{"compound": "ScZrCu6", "space_group": "P4/mmm", "method": "PET-OMat-S (machine-learned potential)", "atomic volume [Å³ per atom]": 15.0}
{"compound": "HfRuRhGa intermetallic", "space_group": "F-43m", "method": "HSE", "atomic volume [Å³ per atom]": 15.1}